- Cr₁₆Si₂Al₉ (space group Imm2), mid pair: DFT (r2SCAN) density of states within about 0.4 eV of the Fermi energy 0.708 states/eV per atom, E_int of the pair (< 0 for attraction) -0.145 eV
- YCuP (space group I41md), Ca substituting for Y, 1 in 10: DFT (PBEsol) density of states within about 0.4 eV of the Fermi energy 0.410 states/eV per atom
- NiYP₂ (space group I4̄m2): r2SCAN+SOC density of states within about 0.4 eV of the Fermi energy 0.321 states/eV per atom
- OsSi (space group Pm-3m): DFT (PBEsol) density of states within about 0.4 eV of the Fermi energy 0.157 states/eV per atom